Simulation summary

Task: estimate the r2SCAN+rVV10 result for a top Fe atom (originally bonded to 5 O) carrying 1 HCOO (the surface has 1 H on its O atoms) on bare (01-12) surface of α-Fe2O3 (1.35 nm² supercell).
Answer: atoms-in-molecules (AIM) Bader charge of Fe 1.84 e, Σq_Bader over the ligands -0.70 e, outward displacement of the Fe atom 0.17 Å, shortest bond distance from the Fe atom to the surface 1.86 Å and remaining back-bond count of the Fe atom to the surface 5

Q: What does r2SCAN+rVV10 give for interstitial iron in α-SnO?
A: The Bader charge on Fe for defect charge state q = +1 is 0.32 e.

Q: What does r2SCAN+rVV10 give for interstitial iron in orthorhombic GeAsSe [Pnna, No. 52] (remark: this charge state isn't settled)?
A: The Bader charge on Fe for defect charge state q = +2 is 0.98 e, the Bader charge on Fe for defect charge state q = +1 is 0.73 e, the Bader charge on Fe for defect charge state q = 0 is 0.42 e, the Bader charge on Fe for defect charge state q = -1 is 0.30 e and the Bader charge on Fe for defect charge state q = -3 is 0.44 e.

Task: estimate the r²SCAN result for iron replacing gallium in zinc blende GaP.
Answer: Bader charge on Fe for defect charge state q = 0 0.94 e, Bader charge on Fe for defect charge state q = -1 0.79 e and Bader charge on Fe for defect charge state q = -2 0.55 e

Task: estimate the r2SCAN+rVV10 result for iron replacing boron in h-BN [P63/mmc, No. 194] (remark: this charge state isn't settled).
Answer: Bader charge on Fe for defect charge state q = +2 1.53 e and Bader charge on Fe for defect charge state q = +1 1.43 e

Task: estimate the r²SCAN result for Fe on B's site in cubic BAs [F-43m].
Answer: Bader charge on Fe for defect charge state q = +1 0.31 e, Bader charge on Fe for defect charge state q = 0 0.32 e and Bader charge on Fe for defect charge state q = -1 0.29 e

Task: estimate the r²SCAN result for iron replacing strontium in cubic TiSrO3 [Pm-3m, No. 221].
Answer: Bader charge on Fe for defect charge state q = +2 1.86 e, Bader charge on Fe for defect charge state q = +1 1.80 e, Bader charge on Fe for defect charge state q = 0 1.45 e and Bader charge on Fe for defect charge state q = -1 1.22 e

Task: estimate the r²SCAN result for interstitial iron in monoclinic Ga2O3.
Answer: Bader charge on Fe for defect charge state q = +5 2.01 e, Bader charge on Fe for defect charge state q = +4 1.85 e, Bader charge on Fe for defect charge state q = +3 1.82 e, Bader charge on Fe for defect charge state q = +2 1.32 e and Bader charge on Fe for defect charge state q = +1 0.83 e